Simulation summary

compound & theory & remark & result \\
\hline
SrNb$_{2}$O$_{6}$(010) [P2$_{1}$/c]/BP(110) [F$\bar{4}$3m] heterostructure & r²SCAN+rVV10 with HSE06 band edges & - & valence band offset E$_{v}$(SrNb$_{2}$O$_{6}$) − E$_{v}$(BP) -3.34 eV; conduction band offset E$_{c}$(SrNb$_{2}$O$_{6}$) − E$_{c}$(BP) -0.78 eV \\
CdSiAs$_{2}$(110) [I$\bar{4}$2d]/Ge(110) [Fd$\bar{3}$m] heterostructure & r²SCAN+rVV10 & not checked against measurements & valence band offset E$_{v}$(CdSiAs$_{2}$) − E$_{v}$(Ge) -0.76 eV; conduction band offset E$_{c}$(CdSiAs$_{2}$) − E$_{c}$(Ge) -0.01 eV \\